Computed values

Calculations on Im3̄m Na(110) on an I4̄2d CuAlS₂(110) substrate with r2SCAN+rVV10 (remark: this method failed a lab check: work of separation) yield a work of separation of 0.844 J/m².
Calculations on Fm3̄m NaCl(100) on an Immm Rb₂PtS₂(001) substrate with r2SCAN+rVV10 yield a work of separation of 0.207 J/m², a shortest distance across of 3.10 Å and an interface dipole of 0.442 eV.
With r2SCAN+rVV10, we obtain for I-42d CdSiAs2(110) on F-43m CdTe(110) a work of separation of 0.463 J/m², a shortest distance across of 2.57 Å and an interface dipole of 0.0929 eV.
Calculations on P4̄m2 Ga₂AsP(001) [zincblende (100)] on a Fm3̄m SrO(100) substrate with r2SCAN+rVV10 yield a work of separation of 0.868 J/m², a shortest distance across of 1.93 Å and an interface dipole of 3.08 eV.